Simulation summary

hexagonal NaAlAsH (P6<sub>3</sub>mc), at a pressure of 12 GPa
functional: PBE0
computed energy gap: 3.21 eV

rhombohedral ordered Cd<sub>0.8</sub>Zn<sub>0.2</sub>Te (R3m)
functional: Stillinger-Weber (force field)
atomic volume: 32.7 A^3/atom

ScCuZn2 (Fm-3m)
functional: DFT-PBEsol
density of states within about 0.2 eV of the Fermi energy: 0.370 states/eV per atom
mean Fermi speed: 5.588 10⁵ m/s
isotropically averaged Drude plasma energy: 4.731 eV
ρ<sub>0λ</sub> averaged over transport directions: 13.52 10⁻¹⁶ Ω m²

AlB2-type ScB<sub>2</sub> (P6/mmm)
functional: DFT-PBEsol
formation enthalpy: -0.89 eV per atom
measured: formation enthalpy -0.915 eV/atom (298 K)

hexagonal TiSn (P6<sub>3</sub>/mmc)
functional: vdW-DF-C09
remark: without LO-TO splitting
highest optical phonon frequency at Γ: 267 1/cm

tetragonal Ga<sub>4</sub>CO<sub>4</sub> (I-4), ε_[110] = +1%, uniaxial
functional: GFN1-xTB (tight binding)
atomic volume: 14.2 A^3/atom

orthorhombic CaO<sub>2</sub> (Pna2<sub>1</sub>), (001)-plane biaxial strain: -3%
functional: DSH
computed minimum direct band gap: 8.285 eV

monoclinic Hf<sub>2</sub>ZrSe<sub>5</sub>Te (Cm)
functional: r2SCAN+D3(BJ)
average bond length from Hf to its 6 closest atoms: 2.720 angstrom

trigonal PtPdTe<sub>3</sub>S (P3m1)
functional: HSE06+D3(BJ)
bulk modulus B: 91 GPa

rhombohedral ordered TiPtGe<sub>0.5</sub>Si<sub>0.5</sub> (R3m), (0001)-plane biaxial strain: -3%
functional: DFT-PBEsol
lowest Γ-point phonon frequency excluding acoustic modes (imaginary reported as negative): 63.83 1/cm

K2BaMo2O8 (R-3m), -1% uniaxial strain along [1-100]
functional: r2SCAN0
computed energy gap: 7.04 eV

hexagonal HfCuP (P-6m2)
functional: MACE-MPA-0 (machine-learned potential)
stiffness matrix element C44: 100.6 GPa
Poisson's ratio (Hill): 0.285
v<sub>L</sub> (polycrystal): 5.285 km/s
shear sound speed (polycrystalline): 2.900 km/s
Debye temperature Θ<sub>D</sub> from the average sound velocity: 391.6 K

tetragonal YPd<sub>6</sub>Zn (P4/mmm)
functional: AM05
formation enthalpy: -0.56 eV per atom

tetragonal YGaSi<sub>2</sub> (P4/mmm), at the lattice parameters of YGaAl<sub>2</sub>
functional: DFT-PBEsol
density of states within about 0.2 eV of the Fermi energy: 0.378 states/eV per atom
isotropically averaged Drude plasma energy: 6.787 eV
ab-plane unscreened plasma frequency: 6.960 eV
intraband plasma frequency ω<sub>p</sub> (E ∥ c): 6.426 eV
ρ<sub>0λ</sub> averaged over transport directions: 10.83 10⁻¹⁶ Ω m²
bulk resistivity × MFP, basal plane: 10.45 10⁻¹⁶ Ω m²

gamma-MoC
functional: DFT (LDA)
lowest Γ-point phonon frequency excluding acoustic modes (imaginary reported as negative): 560.8 1/cm

PtPd2 (P-3m1), +1% biaxial strain in the (0001) plane
functional: DFT-r2SCAN
lowest Γ-point phonon frequency excluding acoustic modes (imaginary reported as negative): 78.52 1/cm